amorphous SiO2 surface bearing 4.1 OH groups per nm², reaction OH* + PhPO3H2 → C6H6O3P* + H2O (PhPO3H2 = phenylphosphonic acid), 1.45 nm² supercell / HSE06-D3(BJ)//r2SCAN+rVV10 (remark: r2SCAN+rVV10 missed its lab check on barriers; one patch of a glass that a learned potential made; the slab has a lower form) / surface reaction barrier starting from the adsorbed state 0.90 eV / transition-state level, with the zero of energy at the separated reactants -0.94 eV
Si(111) covered by 1 ML F (one per top Si atom), etch step (*Si)3SiF + CF2(g) → (*Si)2SiF-CF2-*Si (CF2 inserting into the Si-Si back bond), 1.15 nm² surface cell / RPBE//r2SCAN+rVV10 (remark: r2SCAN+rVV10 missed its lab check on barriers) / E(TS) − E(adsorbed state) 0.30 eV / relative energy of the transition state, with the separated reactants as zero 0.63 eV / reverse barrier 0.73 eV / overall activation barrier (maximum energy increase from any state to a subsequent one) 0.63 eV